Formula; Case; Functional; Remark; Initial-state O 1s binding energy relative to the average for oxygen in the defect-free film [eV]; O 1s binding energy shift without final-state effects, relative to the same atom in the absence of the defect [eV]
a-In–Ga–Zn–O with cation ratio In:Ga:Zn = 1:1:4; "O atom (bonded to 4 Zn; 3.94 Å from the defect) at interstitial H (charge -1; as a hydroxyl; nearest metals Zn at 2.3 Å, Zn at 2.7 Å, Zn at 2.7 Å, Ga at 2.8 Å and In at 2.8 Å)"; r2SCAN; "not checked against measurements; a learned potential made the glass; metals trap two of the electrons, and in HSE06 such forms are almost never as stable as charge +1; includes a lasting rearrangement of the glass; without the cell's charged background, about 0.2 eV higher per unit of positive charge; with the core hole its sign may differ"; 0.30; 0.10